Task: estimate the r²SCAN+rVV10 result for La(iPrCp)3 adsorbed on α-cristobalite SiO2(101) with 4.9 single silanols per nm² (molecularly adsorbed at 0.61 per nm²).
Answer: net charge of the adsorbed species by Bader partitioning 0.05 e and E_vac(after adsorption) − E_vac(before adsorption) -0.06 eV

Task: estimate the rev-vdW-DF2 result for CO adsorbed on Ru(0001) with an O precoverage of 11.8 nm⁻² (surface cell area 1.02 nm²).
Answer: net charge of the adsorbed species by Bader analysis -0.08 e, adsorbate-induced work function change 0.05 eV and highest adsorbate normal-mode frequency (harmonic approximation) 2023 cm-1

Task: estimate the r²SCAN+rVV10 result for RuO4(ads) on a-InGaZnO4, OH site density 6.9 /nm² (molecularly adsorbed at 0.86 per nm²) (remark: one small patch, and a learned potential made the glass; the surface is metastable, as it has a lower form).
Answer: net charge of the adsorbed species by Bader partitioning -0.14 e and E_vac(after adsorption) − E_vac(before adsorption) 0.01 eV

Task: estimate the r²SCAN+rVV10 result for Ga(NMe2)3 adsorbed on hydroxylated wurtzite ZnO(10-10), with 3.0 terminal OH, 3.0 bridging OH and 3.0 H2O per nm² (molecularly adsorbed at 0.75 per nm²) (remark: at best metastable, as a reacted form is lower in r2SCAN+rVV10; a bond of the surface opens).
Answer: net charge of the adsorbed species by Bader partitioning 0.02 e and E_vac(after adsorption) − E_vac(before adsorption) 0.36 eV

Q: What does r²SCAN+rVV10 give for H2Se on Ir(111) with one fcc-hollow O per four surface Ir atoms in a (2×2) arrangement (molecularly adsorbed at 0.98 per nm²)?
A: The net charge of the adsorbed species by Bader partitioning is 0.34 e and the work function shift upon adsorption is -0.79 eV.

Task: estimate the rev-vdW-DF2 result for CH3CH2OH adsorbed on Mo(110) with an Br precoverage of 5.3 nm⁻² (surface cell area 1.12 nm²) (remark: the layer rearranges into a higher form than its reference, and a lower one may exist).
Answer: net charge of the adsorbed species by Bader analysis 0.01 e, adsorbate-induced work function change -0.62 eV and highest adsorbate normal-mode frequency (harmonic approximation) 3532 cm-1

Task: estimate the rev-vdW-DF2 result for CHNH* on Si-terminated TiSi2(021) (C49 phase, cell with a < c < b).
Answer: net charge of the adsorbed species by Bader analysis -0.82 e, adsorption-induced work function shift Δφ for a surface area of 1.36 nm² per adsorbate -0.46 eV and highest adsorbate normal-mode frequency (harmonic approximation) 3336 cm-1

Task: estimate the rev-vdW-DF2 result for Ru(CH3C(O)CC(CH3)O)(acac) adsorbed on Ru/Si-terminated CsCl-type RuSi(110) (acac: acetylacetonate).
Answer: net charge of the adsorbed species by Bader analysis -1.88 e, adsorption-induced work function shift Δφ for a surface area of 1.7 nm² per adsorbate -0.88 eV and highest adsorbate normal-mode frequency (harmonic approximation) 3060 cm-1

Q: What does rev-vdW-DF2 give for chain-C6 adsorbed on Al/Ni-terminated NiAl(110) (chain-C6: a chain of bare carbon atoms)?
A: The net charge of the adsorbed species by Bader analysis is -1.96 e, the adsorption-induced work function shift Δφ for a surface area of 0.94 nm² per adsorbate is 0.08 eV and the highest adsorbate normal-mode frequency (harmonic approximation) is 1860 cm-1.

Q: What does r²SCAN+rVV10 give for SiHMe3 adsorbed on bare Si0.5Ge0.5(100), with buckled dimers (p(2×2)) (molecularly adsorbed at 0.82 per nm²) (remark: one random arrangement of the alloy)?
A: The net charge of the adsorbed species by Bader partitioning is -0.01 e and the E_vac(after adsorption) − E_vac(before adsorption) is -0.93 eV.

Q: What does rev-vdW-DF2 give for HCl adsorbed on Ni/Si-terminated NiSi(111) precovered with 3.5 Cl per nm² (1.16 nm² cell)?
A: The net charge of the adsorbed species by Bader analysis is -0.03 e, the adsorbate-induced work function change is 0.04 eV and the highest adsorbate normal-mode frequency (harmonic approximation) is 2623 cm-1.

Q: What does r²SCAN+rVV10 give for pyridine adsorbed on β-Si3N4(0001) with 6.0 OH and 6.0 NH per nm² (coverage 0.67 per nm², intact) (remark: the surface is metastable, as it has a lower form)?
A: The net charge of the adsorbed species by Bader partitioning is 0.09 e and the E_vac(after adsorption) − E_vac(before adsorption) is -0.88 eV.